First-principles data

zinc blende PdH was studied in r2SCAN, where its net magnetic moment μ equals 0.00 μ_B/atom.
Within DD-r²SCANH with spin-orbit coupling, NbNBr₂ (P2₁/m, #11) is found to have a calculated bandgap of 2.94 eV.
ordered CaMgGe₀.₅Si₀.₅ (P4mm, #99) was studied in HSE06, where its calculated min. direct gap equals 0.50 eV.
SrPtAs (P2₁3, #198) was studied in PBEsol, where its mass density equals 8.47 g/cm^3 and its DOS(EF) equals 0.16 per eV per atom.
CaGeF₆ (R3̄, #148) was studied in r2SCAN, where its low-frequency dielectric constant equals 4.9.
K₂RhCl₅·H₂O (Pnma, #62) was studied in r²SCAN+rVV10, where its net magnetic moment μ equals 0.00 μ_B/atom.
Y2AuIn (Fm-3m) was studied in r2SCAN, where its mass density equals 8.13 g/cm^3, its ΔE vs. competing phases equals 70 meV atom⁻¹, its cohesive energy Ec equals 4.24 eV atom⁻¹ and its DOS(EF) equals 0.51 per eV per atom.
Within at 0 K, r²SCAN, SrGaH₅ (P2₁, #4) is found to have a maximum rij^S of 3.85 pm/V, a clamped Pockels figure of merit n³r maximised over direction of 47.8 pm/V and a max. n³r^S/ε (ε parallel to the field) of 2.61 pm/V.
CsHgTeF (Cmc2₁, #36) was studied in r²SCAN+rVV10, where its V/N equals 32.0 Å^3/atom.
SrBi₃ (I4/mmm, #139) was studied in r2SCAN, where its formation energy equals -0.45 eV atom⁻¹.
Within r²SCAN+rVV10, β-Pb₃V₂O₈ is found to have a mass density of 7.21 g/cm^3, a ΔE vs. competing phases of -7 meV atom⁻¹ and a cohesive energy Ec of 5.34 eV atom⁻¹.
Within HSE06, PbSiO₃ (P2/c, #13) is found to have a calculated min. direct gap of 4.27 eV.
CsSnIBr₂ (Pmc2₁, #26) was studied in G₀W₀@r²SCAN (with r²SCAN's spin-orbit coupling added), where its calculated min. direct gap (G0W0, incl. SOC) equals 1.91 eV and its calculated energy difference between the lowest direct and fundamental quasiparticle gaps (G₀W₀ including spin–orbit coupling) equals 0.00 eV.
defect chalcopyrite ZnAl₂Se₄ was studied in a calculation of effective masses (r²SCAN on HSE06's structure, without spin-orbit coupling), where its direction-averaged hole mass equals 1.23 m₀, its electron DOS mass equals 0.22 m₀, its lightest principal electron mass equals 0.20 m₀, its largest principal value of the conduction-band effective mass tensor equals 0.31 m₀, its CB to CB+1 separation ΔE at the CBM k-point equals 0.46 eV and its density of states effective mass of holes mdh equals 6.14 m₀.
Cd₅Te₄Cl₂ (C2/c, #15) was studied in r²SCAN+rVV10, where its calculated bandgap equals 1.39 eV.
TiReSi (P6̄2m, #189) was studied in PBEsol with the coupling to phonons, where its Sommerfeld constant γ equals 1.90 mJ/(mol K²).
Na₃TmHg₂Pb₂ (R3m, #160) was studied in r2SCAN, where its mass density equals 8.61 g/cm^3, its ΔE vs. competing phases equals 37 meV atom⁻¹ and its DOS(EF) equals 0.43 per eV per atom.
Within a switching path (energies and Berry phases in r²SCAN+D4), TiO(OH)2 (Ima2) is found to have an intrinsic coercive field of 5.8 MV/cm.
Within r2SCAN, L12 Mn₃Rh is found to have a formation energy of -0.33 eV atom⁻¹.
Within r2SCAN, LiSb (P4/mmm) is found to have a lowest principal resistivity ρ_min at room temperature (phonon scattering only) of 11.80 μΩ cm, a maximum-to-minimum directional resistivity ratio of 2.57, a ρph(77 K) from Ziman's formula with r2SCAN of 3.16 μΩ cm, a temperature coefficient of the phonon-limited resistivity at room temperature in r2SCAN of 0.34 % per K, a r2SCAN Drude scattering time τ at room temperature of 4.5 fs and a r2SCAN plasma frequency of 8.57 eV.
Within HSE06, RbSbCl₂F₄ (C2/m, #12) is found to have a calculated min. direct gap of 5.20 eV.
Within r²SCAN+rVV10, Li₂Hg₂Te₃ (Imm2, #44) is found to have a mass density of 6.41 g/cm^3, a ΔE vs. competing phases of 37 meV atom⁻¹ and a cohesive energy Ec of 2.31 eV atom⁻¹.
Within r2SCAN, Li₂HgGeSe₄ (Pmn2₁, #31) is found to have a net magnetic moment μ of 0.00 μ_B/atom.
Li₄Mg₂ON₂ (P3m1, #156) was studied in mBJ, where its calculated mBJ band gap indirectness (E_dir − Eg) equals 0.00 eV.
Within HSE06, K₂NaAs (Cmcm, #63) is found to have a calculated bandgap of 0.65 eV.
Within HSE06, LuSI (Pmmn, #59) is found to have a calculated min. direct gap of 3.48 eV.
Within r2SCAN, BaCu2Te2 (Pnma) is found to have a low-frequency dielectric constant of 16.8.
Within r2SCAN, SrPt₂Al₂ (I4/mmm, #139) is found to have a V/N of 19.8 Å^3/atom.
Within r2SCAN, VW (P4/nmm, #129) is found to have a mass density of 13.40 g/cm^3, a ΔE vs. competing phases of 19 meV atom⁻¹, a cohesive energy Ec of 6.38 eV atom⁻¹ and a DOS(EF) of 0.90 per eV per atom.
Within r2SCAN, Ho3In5 (Cmcm) is found to have a mass density of 8.78 g/cm^3, a ΔE vs. competing phases of -22 meV atom⁻¹ and a DOS(EF) of 0.45 per eV per atom.
Cs₂CdTiSe₄ (Fddd, #70) was studied in an optimally tuned hybrid with spin-orbit coupling, where its calculated bandgap equals 4.13 eV.
BaMgNH (R3m, #160) was studied in r2SCAN, where its calculated bandgap equals 2.30 eV.